First-principles data

interstitial O at the asymmetric 35.4° grain boundary (1 -4 1)/(-11 -4 5) (Σ27) in bcc W (site ranked 2 of 88 from the most stable by a learned potential, 0.78 solute atoms per nm²) was studied in RPBE (remark: not checked against measurements; the solute changed the boundary's structure), where its segregation energy from its most stable site in bulk W (negative if bound) equals -3.12 eV.